At the r²SCAN+D3(BJ) level, HfZrVTe6 (No. 8) (opposite spins on successive (001) layers) (remark: doubtful) shows a relative energy vs. FM start of -20.60 meV per V atom.
According to vdW-DF3-opt2, RbMgAuTe2 (No. 67) has a CBM effective mass of 0.32 mₑ.